Calculated properties

the RPA on a second structure type (on r2SCAN's orbitals) predicts that half-Heusler VRuSb (F-43m) has a ΔE_RPA (ZrBeSi-type phase − this phase) of 494 meV/atom and an absolute RPA energy difference relative to the ZrBeSi-type structure of 494 meV/atom. the RPA on a second structure type (on r2SCAN's orbitals) gives half-Heusler ScNiBi a ΔE_RPA (ZrBeSi-type phase − this phase) of 271 meV/atom.